We ran r2SCAN on disilver selenide (I4/mmm, #139) (remark: without LO-TO splitting) and found that its highest Γ-point phonon frequency is 72 cm-1.

We ran PBE on scandium orthoaluminate (Cm, #8) and found that its m$_e$* is 0.83 mₑ.

We ran PET-MAD-S 1.6 (machine-learned potential) on cubic Laves phase LaAl2 (Fd-3m) (remark: without LO-TO splitting) and found that its highest Γ-point phonon frequency is 262 cm-1.

We ran LAK on LiMoS$_2$ (R$\bar{3}$m, #166) (remark: doubtful: it includes the strain energy of another functional's geometry) and found that its E$_{form}$ is -0.88 eV atom⁻¹.